Compound & Case & Functional & Shortest nonbonded C···S distance between adsorbate C and surface S [angstrom] & Largest C-C bond length change upon adsorption [angstrom] & Largest-magnitude change in C-H bond length on adsorption (signed) [angstrom] \\
\hline
C2H4 adsorbed on a free monolayer of MoS2, with one top S in 16 missing & coverage 0.72 per nm², intact & r²SCAN+rVV10 & 3.43 & 0.001 & 0.001 \\